Calculated properties

[rev-vdW-DF2] SiF(ads) layer on C49-TiSi2(021) (Si-term., a < c < b), 1.36 nm² surface supercell (remark: not checked against measurements): E_f/adsorbate (mean) at 0.7 per nm², gas references HF, SiH4 and H2 = -1.79 eV, E_f/adsorbate (mean) at 2.2 per nm², gas references HF, SiH4 and H2 = -1.73 eV, E_f/adsorbate (mean) at 3.7 per nm², gas references HF, SiH4 and H2 = -1.58 eV, E_f/adsorbate (mean) at 11.1 per nm², gas references HF, SiH4 and H2 = -1.28 eV
[transition-state theory on optB88-vdW//r2SCAN+rVV10] GaN(0001) with 75% of the surface Ga atoms bearing OH and 25% bearing H2O, reaction O-H* + SiMe3(NMe2) → O-SiMe3* + HNMe2 (SiMe3(NMe2) = (dimethylamino)trimethylsilane), 1.05 nm² supercell, gas pressure 10 Pa (remark: r2SCAN+rVV10 missed its lab check on sticking probabilities; the polar slab has an unscreened field; the saddle may be that of another motion; the slab has a lower form; with estimated vibrations): log10 of the net rate per site in s⁻¹ at 150 °C, ignoring competing reactions = -13.8, log10 of the net rate per site in s⁻¹ at 250 °C, ignoring competing reactions = -12.1, log10 of the net rate per site in s⁻¹ at 350 °C, ignoring competing reactions = -10.9, log10 of the net rate per site in s⁻¹ at 450 °C, ignoring competing reactions = -10.1
[ωB97X-D3(BJ)] gaseous W(CO)4(N2)⁻, doublet, anion of: tetracarbonyl(dinitrogen)tungsten: zero-point energy correction = 1.100 eV
[ωB97M-V/SMD//B3LYP-D4] aqueous oxidation of the Si-Si bond of SiH3-SiH3 (a cluster model of silicon) by HO2⁻, extra explicit H2O: 3, etchant: 1 mol/L, reaction type: multistep oxidation (remark: this method missed its lab check): Gibbs free energy of the reactant complex relative to the separated reactants at 25 °C = 26.9 kJ mol⁻¹, ΔG‡(TS1) vs. separated reactants (Si–O formation, 25 °C) = 31.6 kJ mol⁻¹, Gibbs energy change on forming the intermediate (bond not yet broken) from the isolated reactants at 25 °C = 20.1 kJ mol⁻¹, free energy of the second transition state (formation of the Si-O bond with cleavage of the Si-Si and O-O bonds) with respect to the isolated reactants at 25 °C = 50.9 kJ mol⁻¹, Gibbs free energy change from the separated reactants to the product complex at 25 °C = -506.8 kJ mol⁻¹
[r2SCAN on r2SCAN+rVV10 geometries] bare Ir(111), C atom (bonded to 3 H and N; one of 6 alike) of intact adsorbed ZrCp(NMe2)3, coverage 0.98 per nm² (remark: at best metastable, as a reacted form is lower): ground-state q_Bader(C) = 0.29 e, Q_Bader of C (final state, incl. core-hole charge) = -0.80 e, adsorbate Bader electron gain in the core-hole state (overstates charge transfer) = 0.58
[r2SCAN + Boltzmann transport (3- and 4-phonon and isotope scattering)] zinc-blende GeSi, modeled as an ordered crystal, T = 300 K, within the RTA (remark: the real, disordered material conducts heat much less well): phonon mean-free-path threshold below which 10% of heat conduction occurs = 75 nm, phonon mean-free-path threshold below which 50% of heat conduction occurs = 760 nm, phonon mean-free-path threshold below which 90% of heat conduction occurs = 4600 nm
[rev-vdW-DF2//r2SCAN+rVV10] crystalline MgO in Fm-3m, etch reaction MgO(s) + 2 HCl(g) + 2 PMe3(g) → MgCl2(PMe3)2(g) + H2O(g) (remark: only r2SCAN+rVV10 has a lab check's verdict): overall reaction energy, normalized per atom removed = -0.63 eV
[scalar-relativistic r2SCAN] two-atom system of uncharged N and Zn in free space, different orbitals for different spins, lowest state found: ⟨S²⟩ at 0.125 Å = 0.75, ⟨S²⟩ at 0.15 Å = 0.75, ⟨S²⟩ at 0.2 Å = 0.75, ⟨S²⟩ at 0.25 Å = 0.76, ⟨S²⟩ at 0.3 Å = 0.76, ⟨S²⟩ at 0.35 Å = 0.76
[r2SCAN ΔSCF on r2SCAN+rVV10 geometries] 2×1-reconstructed Si(100) slab with both atoms of every dimer singly H-terminated, surface Si atom (bonded to 3 Si, and to Hf of the adsorbate; level with the adsorbate-free surface's top heavy atom) beside the adsorbed product of the step Si-H* + HfBr4 → Si-HfBr3* + HBr, at a coverage of 0.85/nm² (remark: its lab check passed, but had no case like this; the product may have lower forms): Si 2p3/2 binding energy (referenced to the vacuum level of the adsorbate-free surface, calibrated to one measured line) = 103.63 eV, XPS chemical shift of Si 2p3/2 from the substrate component = -0.22 eV, initial-state contribution to the substrate-referenced silicon 2p3/2 binding-energy shift = -0.27 eV, final-state contribution to the Si 2p3/2 core-level shift relative to the substrate peak = 0.05 eV
[TASK on r2SCAN geometries] β-phase Ga2O3 (C2/m) at a doping level of 3.2×10²¹ cm⁻³ (Br substituting for 5.56% of the O atoms), periodic array of neutral dopants, site beside 3 Ga (1 of them tetrahedral), at the undoped r2SCAN lattice, no spin-orbit coupling (remark: the same calculation in HSE06 missed its lab check; forms that distort the whole host were lower): calculated shift in bandgap energy from the undoped to the doped crystal (host-like band edges) = -0.421 eV
[TASK] a Si dangling bond (backed by three C) with P in place of the Si near the interface of SiO2 on the polar faces of 4H-SiC (model 3), 0.7 Å into the 4H-SiC from interface 1, the Si face, (0001), of 4H-SiC against SiO2 (remark: one site in one model; shallow levels aren't counted): thermodynamically stable charge state with EF at the 4H-SiC valence band maximum = 1 e, stable charge state at the CBM of 4H-SiC = 0.00 e
[rev-vdW-DF2] the transition state for diffusion of H into the Cu(111) surface, the most weakly bound atom of an adsorbed layer of 9.9 H atoms/nm² (5 per cell), with the others left on the surface, between its most stable site on the surface and that up to 2.15 Å deep (remark: the saddle leads to a state with another adatom moved): z(H) − z(top atoms of clean surface) = -0.07 Å, nearest-neighbor H–Cu distance = 1.56 Å, distance d_H–H to the nearest neighbouring H of the overlayer = 2.14 Å, atoms-in-molecules (AIM) charge of hydrogen = -0.24 e
[HSE06 ΔSCF] Al2O3/Al0.25Ga0.75N(0001), O atom (bonded to 3 Al at 1.83 to 1.90 Å; 2.5 Å from the defect's centre; 1.3 Å into the amorphous Al2O3 from the interface at the N face (000-1) of Al0.25Ga0.75N) at an O vacancy (charge 0; 3.2 Å into the amorphous Al2O3 from the interface at the N face (000-1) of Al0.25Ga0.75N) in a stack (remark: atoms' shifts narrowly missed their lab check; one small model of the interface; the glass has partly ordered): O 1s chemical shift relative to the same atom in the absence of the defect = -0.04 eV
[LC-ωPBE-D3(BJ)/SMD//B3LYP-D4 with no outer waters] the aqueous conversion of [GeCl3(OH)2]⁻ (trigonal bipyramidal, singlet) to [GeCl3(OH)2(H2O)]⁻ (octahedral, singlet), balanced by liquid water (remark: not checked against measurements): ΔG°(25 °C) = 33.6 kJ mol⁻¹
[HSE06 on r2SCAN geometries] amorphous oxide with a metal composition of In:Ga:Zn = 5:1:3, O atom (bonded to 2 In and 1 Ga at 1.91 to 2.15 Å), no defects, quench #3 (remark: such values missed their lab check; a learned potential made the glass): C_Q(¹⁷O) = 5.63 MHz
[r2SCAN with HSE06 band edges] anosovite-type tantalum(V) nitride, Ge substituting for Ta, occupying 8f with 6 N neighbours averaging 2.09 Å, pure elements as chemical-potential references (remark: not checked against measurements): formation energy with the Fermi level at midgap = 5.11 eV, stable charge state q at midgap EF = -1 e
[harmonic transition-state theory on RPBE//rev-vdW-DF2] the reaction CCCC* → 2 C2* on Ru(10-15): log10(kf/s⁻¹) at 200 °C = 8.0, log10(kf/s⁻¹) at 300 °C = 9.0, log10(kf/s⁻¹) at 400 °C = 9.7, log10 of the backward rate constant in site⁻¹ s⁻¹ at 300 °C and unit coverages = -1.8
[LAK ΔSCF on r2SCAN geometries] amorphous In-Ga-Zn oxide (In:Ga:Zn = 2:1:1), In atom (neighbours O at 2.04, 2.08, 2.10 and 2.34 Å; H at 1.88 Å; nearest metal Ga at 3.14 Å; 1.88 Å from the defect) at an O vacancy holding two H (charge +2; as one H on metal and a hydroxyl; the missing O was bonded to 4 In; nearest metals In at 2.0 Å, In at 2.3 Å, In at 2.4 Å, In at 2.7 Å and In at 3.6 Å) (remark: not checked against measurements; a learned potential made the glass; without the cell's charged background, about 0.2 eV higher per unit of positive charge): In 3d core-level binding energy shift relative to the In average in the defect-free film = 0.16 eV
[DFT-r2SCAN] Os2Al3-type Ru2Al3(110) carrying a lone Cl adsorbate in every surface cell, surface cell area 155 Å² (remark: not checked against measurements): k∥-conserving fraction of electron reflection = 0.81, fraction of electrons undergoing interband reflection = 0.42
[ωB97M-V/SMD//B3LYP-D4] the aqueous reaction HCl + Sn(OH)3(OIn(OH)2(H2O)) → InCl(OH)2(H2O) + Sn(OH)4, undissociated molecules at 1 mol/L in pure water, no explicit solvent (remark: checked against only a few measurements): change in Gibbs energy on reaction at 25 °C = -90.9 kJ mol⁻¹, ΔE_rxn (electronic) = -72.3 kJ mol⁻¹
[HSE06 on r2SCAN geometries] indium gallium oxide (amorphous, 1 In per 2 Ga), O atom (bonded to 1 In and 2 Ga; 3.46 Å from the defect) at interstitial H (charge -1; as H on metal; nearest metals Ga at 1.5 Å, Ga at 2.2 Å, Ga at 2.8 Å, Ga at 3.1 Å and Ga at 3.7 Å) (remark: such values missed their lab check; a learned potential made the glass; usually not the lowest form at this charge; includes a lasting rearrangement of the glass): C_Q(¹⁷O) = 5.66 MHz
[transition-state theory on rev-vdW-DF2//r2SCAN+rVV10] clean (110) surface of tungsten, reaction Mo(MeCp)(CO)2(NO) → O* + C8H7MoNO2* (Mo(MeCp)(CO)2(NO) = dicarbonyl(methylcyclopentadienyl)(nitrosyl)molybdenum) at a full inhibitor layer of (dimethylamino)trimethylsilane (bound by SiMe3(NMe2) → SiC5H14N* + ½ H2; 2.0 per nm²), less one molecule per cell,, 1.48 nm² supercell, gas pressure 10 Pa (remark: not checked against measurements; an upper limit; with estimated vibrations): log10 of the net rate per site in s⁻¹ at 150 °C, ignoring competing reactions = 4.2, log10 of the net rate per site in s⁻¹ at 250 °C, ignoring competing reactions = 4.2, log10 of the net rate per site in s⁻¹ at 350 °C, ignoring competing reactions = 4.1
[r2SCAN+rVV10] atomic Cl adsorbed on bare Ti(0001), coverage 0.84 per nm² (remark: the slab's magnetism is unchecked; the slab's magnetism is probably much exaggerated): work function change upon adsorption = -0.01 eV, magnitude of the net Hirshfeld spin moment on the adsorbate = 0.15 μ_B
[ωB97M-V//ωB97X-D3(BJ)] gaseous Sn(SiH3)⁻, triplet, anion of: (silyl)tin (remark: the singlet is spin-contaminated, so the true gap is probably about twice this): relative electronic energy of the singlet (triplet = 0) = 0.18 eV